Calculated properties

- a free-standing (100) film of 8 cation layers cut from tetragonal (P42/nmc) ZrO2, indexed on a 3.6 × 3.6 × 5.2 Å cell, with 1 × (O replaced by NH) on each face per 37 Å² cell: r²SCAN+rVV10 (remark: not checked against measurements; it may have no barrier to the lower form; only metastable) average metal–oxygen bond distance for surface O bonded to 3 cations 2.16 Å, mean Bader charge of 3-coordinate oxygen at the surface -1.33 e, average bond length d_avg between surface OH and its 2 coordinating cations 2.30 Å, mean Bader charge of surface μ_2-OH -0.74 e
- CHCCC(ads) → CCC(ads) + CH(ads) on Al-terminated theta-CuAl2(001): optB88-vdW//rev-vdW-DF2 (remark: not checked against measurements; the surface itself rearranges) energy of reaction with all species adsorbed separately -0.06 eV
- dissociation step *BH2OH → *BH2 + *OH on the (0001) facet of Ru: r²SCAN+rVV10//rev-vdW-DF2 (remark: the same calculation in rev-vdW-DF2 missed its lab check) activation energy (Ea) relative to the adsorbed reactant state 1.46 eV, transition-state energy referenced to the vapour-phase reactant -1.05 eV
- oxygen vacancy with incorporated hydrogen near the interface between amorphous SiO2 and the amorphous InGaZnO4 beneath it, 1.6 Å deep in a-SiO2, measured from interface 1: TASK (remark: one site in one model; shallow levels aren't counted; the passivant doesn't stay bonded at the defect) stable charge state at the a-InGaZnO4 VBM 3 e, defect charge state with the Fermi level at the conduction band edge of amorphous InGaZnO4 1 e